First-principles data

Formula; Space group; Theory; Density of states at the Fermi level [per eV per atom]
In2Ta3S6; #155; DFT-r2SCAN; 0.24
Ca2LaBiN; #123; r2SCAN+rVV10; 0.45
Sc5NiTe2; #55; DFT-r2SCAN; 0.83
LaYNi2; #38; DFT-r2SCAN; 0.69
MnAuSb2; #6; DFT-r2SCAN; 0.43
NiPdSi2; #26; DFT-r2SCAN; 0.25
La2CrPt3As4; #115; DFT-r2SCAN; 0.32
Pd8In2Sb; #12; DFT-r2SCAN; 0.42
Ni2Cu3Zn3; #47; DFT-r2SCAN; 0.40
LaMnFeSi2; #119; DFT-r2SCAN; 0.20
CaIrGaSn; C2/m; DFT-r2SCAN; 0.41
NiPd5As4; C2/m; DFT-r2SCAN; 0.37
La5Pd2Ge5; #12; DFT-r2SCAN; 0.51
TmPdAl; #62; DFT-r2SCAN; 0.39
Mg2In5; #127; DFT-r2SCAN; 0.41
Zr4PTe5; C2/m; r2SCAN+rVV10; 0.31
Ag3MoBr6Cl2; #12; r2SCAN+U+rVV10; 0.68
Ni2RhZn4; #139; DFT-r2SCAN; 0.37
CrMoTe4; #1; r2SCAN+rVV10; 0.36
BaCaNi3Ge2; #51; DFT-r2SCAN; 0.54
Mg5Ga3; #140; DFT-r2SCAN; 0.33
VZn2In; #123; DFT-r2SCAN; 0.33
KMnTe2; #119; r2SCAN+rVV10; 0.37
Ca4Ni; #221; DFT-r2SCAN; 0.65